According to r2SCAN on r2SCAN+rVV10 geometries, a surface Ti atom (bonded to 5 O, and to N of the adsorbate; 0.7 Å below the adsorbate-free surface's top heavy atom; one of 2 alike) beside intact adsorbed SiH(NMe2)3 on clean (101)-oriented anatase-type TiO$_2$ surface (at a coverage of 0.86/nm²) (remark: at best metastable, as a reacted form is lower) has a Bader effective charge of titanium in the ground state of 2.29 e.